DFT results

We ran r2SCAN on Mg replacing Ga at the I2 fault, (0001) plane, in GaN in P63mc, hexagonal (defect charge of -1) and found that its Q_Bader(Mg), site nearest the fault plane is 1.69 e, its nearest-neighbour distance of Mg at the site closest to the fault plane is 2.031 Å, its Bader charge of Mg far from the fault is 1.70 e and its Mg nearest-neighbour distance far from the fault plane is 2.033 Å. When an extra Mg atom in OSG (SiCOH) with a methyl group on every Si (q = +1, average of the lowest-energy sites of the cells) is calculated with r2SCAN (remark: the glass is a bond-switching model), the QTAIM charge of Mg is 1.09 e and the total spin moment of the cell is 1 μ_B. When a Mg atom (bonded to 7 C, and to O of the surface) of intact adsorbed MgCp2 on (101) surface of α-cristobalite SiO2 with a single-silanol density of 4.9 nm⁻² (θ = 0.61 nm⁻²) is calculated with r2SCAN on r2SCAN+rVV10 geometries (remark: partly dissociated, with a bond stretched by over 18%), the Bader effective charge of magnesium in the ground state is 1.66 e, the Bader charge on core-ionised Mg, counting the hole's positive charge is 2.06 e and the change in adsorbate Bader electron population from the ground state to the core-hole state (overestimates electron transfer) is 0.10. When a surface Mg atom (bonded to 5 O, and to W of the adsorbate; level with the adsorbate-free surface's top heavy atom) beside intact adsorbed W(CO)6 on bare, unpassivated (100) MgO (θ = 0.71 nm⁻²) is calculated with r2SCAN on r2SCAN+rVV10 geometries, the Bader effective charge of magnesium in the ground state is 1.67 e and the Bader charge on core-ionised Mg, counting the hole's positive charge is 2.24 e. We ran r2SCAN on an added Mg atom in a-InGaZnO4 (net charge +2, mean of the cells) (remark: a learned potential made the glass) and found that its Bader charge of Mg at the highest-energy point of the migration path is 1.74 e, its transition-state total magnetic moment for migration is 0 μ_B, its Mg nearest-neighbor distance at the top of the migration barrier is 1.87 Å and its transition-state strain energy of the glass matrix for migration is 3.53 eV. When a Mg atom (bonded to 10 C) of gaseous bis(cyclopentadienyl)magnesium (MgCp2) (free molecule) is calculated with r2SCAN on r2SCAN+rVV10 geometries, the Bader effective charge of magnesium in the ground state is 1.65 e and the Bader charge on core-ionised Mg, counting the hole's positive charge is 2.09 e. We ran r2SCAN on Mg_i diffusion in CoSi2 in Fm-3m, cubic and found that its magnesium Bader net charge in the minimum-energy state is 1.63 e, its magnetic moment of Mg in the lowest-energy state is 0.0 μ_B, its ΔV_rel (ground state) is 11.6 Å^3, its nearest magnesium-silicon separation in the lowest-energy state is 2.47 Å and its nearest magnesium-cobalt separation in the lowest-energy state is 2.62 Å. When Mg on In's site next to a vacancy of O in bixbyite In2O3 in Ia-3 (charge +1, on the In site with 6 O at 2.13 to 2.23 Å, atom: Mg with 5 O at 2.01 to 2.13 Å, part of the defect) is calculated with r2SCAN, the ground-state partial charge on magnesium from Bader analysis is 1.68 e.